DFT results

a bilayer of WSiGeN4 (N-Si-N-W-N-Ge-N from the bottom) on WSiGeN4 (N-Ge-N-W-N-Si-N from the bottom) sliding from AbBcBbA BcCaCcB to AbBcBbA CaAbAaC stacking, sites lettered from the bottom, anions in capitals by optB86b-vdW (remark: not checked against measurements) => lattice constant set equal to that of the freestanding monolayer 2.957 Å, change in the electrostatic potential rise from the vacuum below to the vacuum above -341.1 mV, switchable 2D polarization (half the absolute change in out-of-plane dipole moment per unit area) 1.510 pC/m, critical shear stress for interlayer sliding 527 MPa, monolayer 2D elastic constant C11 508.2 N/m, monolayer 2D elastic constant C12 147.5 N/m
1L MgCl2 sliding on 1L SnS2 in parallel orientation from AbC-AbC to AbC-BcA stacking, sites lettered from the bottom, anions in capitals, strained to a common lattice by r2SCAN+rVV10 (remark: not checked against measurements) => a 3.640 Å, in-plane strain εxx = εyy of the SnS2 layer -0.41 %, in-plane strain εxx = εyy of the MgCl2 layer 0.76 %, change in the electrostatic potential rise from the vacuum below to the vacuum above -17.2 mV, switchable 2D polarization (half the absolute change in out-of-plane dipole moment per unit area) 0.076 pC/m, interlayer binding energy (in AbC BcA stacking) 12.47 meV/Å²